Calculated properties

Sc3Se (001) surface (Cmcm), 16.9-Å-thick slab / PBEsol / electron work function: 3.26 eV
Bi2AuAgSr2 (P-4m2) / r2SCAN / N(E) within ~0.4 eV of EF: 0.096 states/eV per atom / arithmetic mean of the Voigt and Reuss shear moduli: 18.29 GPa / Young's modulus (Voigt–Reuss–Hill average): 48.42 GPa / energy relative to the composition-weighted average of SrAuBi and SrAgBi in their F-43m forms: 2.869 meV per atom / VRH Poisson's ratio: 0.324 / polycrystalline longitudinal sound velocity: 2.933 km/s
AlBiO3 (001) surface (Pcca), 9.8-Å-thick slab / PBEsol / calculated energy gap: 1.92 eV
Co4Cu (R-3m) / PBEsol / volume per atom: 10.6 Å³ per atom